DFT results

r2SCAN meta-GGA predicts that Heusler MnRh₂Ge in Fm3̄m, #225 has a mass density of 10.06 g/cc, an energy relative to competing phases of -15 meV atom⁻¹, a cohesive energy of 5.07 eV atom⁻¹ and a DOS at E_F of 0.27 per eV per atom. r2SCAN meta-GGA predicts that brannerite-type CuV2O6 in C2/m has a volume per atom of 11.0 Å³/atom. r2SCAN+U gives monoclinic VDy₂O₅ in P2₁/c, #14 a rigidity modulus of 50 GPa and an elastic modulus of 131 GPa. r2SCAN meta-GGA gives tetragonal Ga₂SrTe₄ in I4̄, #82 a BTE-calculated LTC along the a axis at room temperature using r2SCAN of 0.88 W/(m·K), a b-axis κ_l at room temperature obtained by solving the BTE with the r²SCAN functional of 0.88 W/(m·K), a c-axis lattice thermal conductivity at room temperature from the Boltzmann transport equation with r2SCAN of 0.43 W/(m·K), a phonon mean free path at which the normalized cumulative κ_L reaches 0.5 (BTE with r2SCAN, T = 300 K) of 15.1 nm, a mean κ_lat at room temperature with no phonon–isotope scattering (r2SCAN phonon BTE) of 0.74 W/(m·K) and a four-phonon scattering rate of heat-carrying phonons normalized to their total rate at room temperature (Boltzmann equation, r2SCAN functional) of 16.6 %.